First-principles data

formula	theory	remark	result
cubic PbS (100) covered by tetragonal SnO (001)	r2SCAN+rVV10	-	work of separation 0.32 J/m²; shortest interfacial contact distance 3.54 Å; interface dipole potential step ΔV -0.09 eV
bilayer with GaSe on top of GeSe	r2SCAN+rVV10 with HSE06 band edges	this method failed a lab check: barrier for holes	valence band offset (GeSe relative to GaSe) 1.368 eV
Ni3Co on an a-SiO2 substrate	r2SCAN	a learned potential made the glass	effective work function 4.397 eV; electrode work function (WF) after interface cleavage 4.451 eV; unrelaxed interfacial separation energy per unit area 0.901 J/m²
β-(Al0.125Ga0.875)2O3/β-Al0.25In0.25Ga1.5O3, pseudomorphic on β-Al1.5In0.5O3(010)	a dielectric-dependent hybrid + SOC	this method failed a lab check: barrier for holes	valence band offset (β-(Al0.125Ga0.875)2O3 relative to β-Al0.25In0.25Ga1.5O3) -0.018 eV